Simulation summary

Ga5AlAs6 in P3m1, no. 156
functional: PET-MAD-S 1.6 (machine-learned potential)
cell volume per atom: 22.9 Å³/atom

ordered IrGe0.5Si0.5 in P21, no. 4
functional: BLYP
remark: doubtful: it includes the strain energy of another functional's geometry
formation energy per atom: -0.10 eV per atom

YTiCoNi in Pmc21, no. 26
functional: DFT (PBE)
DOS within ~0.2 eV of EF: 0.941 states/eV per atom

Ag5PBr2 in R-3m, no. 166
functional: DFT (PBEsol)
formation energy per atom: -0.03 eV per atom

Ba2Ta2O7 in Fd-3m, no. 227
functional: DFT (PBE)
electron band mass: 0.80 mₑ

Hf3Si4Ge7 in Cm, no. 8
functional: revTPSS
DOS within ~0.4 eV of EF: 0.412 states/eV per atom

ZnTe in F-43m, no. 216
functional: DFT (PBEsol)
bulk modulus: 50 GPa
lab value: bulk modulus 51 GPa (zincblende)

Ba4ZrTiSn2O12 in I4/mmm
functional: r2SCANh
calculated min. direct gap: 3.683 eV

SrScCu10 in P6/mmm, no. 191
functional: DFT (PBE)
DOS within ~0.4 eV of EF: 0.507 states/eV per atom

WMoCuAl5 in P4/mmm
functional: SevenNet-l3i5 (machine-learned potential)
remark: without LO-TO splitting
maximum zone-center phonon frequency (no LO-TO splitting): 343 1/cm

ordered Ta0.5Nb0.5N in P-6m2, no. 187, (11-20) in-plane biaxial strain of +1%
functional: DFT (PBE)
out-of-plane strain ε⊥ for the (11-20) orientation: -0.613 %

Y3GeN3O2 in Fmm2, no. 42, (001) in-plane biaxial strain of -0.75%
functional: DFT (r2SCAN)
longest Y–X distance (X = first-shell neighbor): 2.753 angstrom
out-of-plane strain ε⊥ for the (001) orientation: 0.479 %

MnCoPd2 in Pmmm, no. 47
functional: revPBE
total magnetic moment per atom: 1.59 μB/atom

K4ZnBiAs in R3m, no. 160
functional: DFT (PBE)
cell volume per atom: 41.8 Å³/atom

Ga5AlN6 in R3, no. 146, ε_[0001] = +1%, uniaxial
functional: PBEsol+D3(BJ)
calculated min. direct gap: 2.236 eV

Sr2BN2Br in R-3m, no. 166, (0001) in-plane biaxial strain of -1%
functional: revPBE+D3(BJ)
remark: doubtful
hole conductivity effective mass (directional harmonic mean): 3.284 mₑ